DFT results

| crystal | space group | functional | ΔH<sub>f</sub> [eV atom⁻¹] |
|---|---|---|---|
| La<sub>2</sub>AlSn | P2<sub>1</sub>/m | r²SCAN | -0.72 |
| Fe<sub>2</sub>Ga<sub>3</sub> | P-3m1 | r²SCAN | -0.10 |